With r2SCANh, we obtain for Sr$_2$LuSbO$_6$ (I4/m) an E$_{form}$ of -2.95 eV atom⁻¹.
Calculations on LiRh(CO3)2 (R-3) with r2SCAN meta-GGA yield an E$_{form}$ of -1.49 eV atom⁻¹.
With r2SCAN+rVV10, we obtain for Li4Mn3CrO8 (R-3m) an E$_{form}$ of -2.23 eV atom⁻¹.
Calculations on Si$_3$O$_4$Br$_2$Cl$_2$ (I4$_1$) with r2SCAN meta-GGA yield an E$_{form}$ of -2.17 eV atom⁻¹.